Calculated properties

H_i defect in amorphous In-Ga-Zn oxide, cation ratio In:Ga:Zn = 2:1:2 by DD-PBE0 (remark: a learned potential made the glass; not checked against measurements) => standard deviation σ over samples of the transition energy level ε(+1/-1), based on the energetically preferred site of each charge state, with q = -1 limited to hydride geometries 0.07 eV
interstitial H in amorphous Ga-Zn oxide (Ga:Zn = 5:1) by DD-PBE0 (remark: a learned potential made the glass; not checked against measurements) => standard deviation σ over samples of the transition energy level ε(+1/-1), based on the energetically preferred site of each charge state, with q = -1 limited to hydride geometries 0.16 eV, σ[ε(+1/-1)] over samples, each charge at its lowest-energy site 0.15 eV
oxygen vacancy in amorphous In–Zn–O (In:Zn = 2:1) by HSE06 (relaxed in HSE06) (remark: a learned potential made the glass; not checked against measurements; the RPA puts such levels lower in energy; some of its traps are shallow in r2SCAN, and may ionise in a larger cell) => σ[ε(+2/0)] over samples, each charge at its lowest-energy site 0.15 eV
oxygen vacancy, amorphous InGaZnO4, 270 K/ps cooling by HSE06 (remark: a learned potential made the glass; not checked against measurements; the RPA puts such levels lower in energy) => σ[ε(+2/0)] over samples, each charge at its lowest-energy site 0.21 eV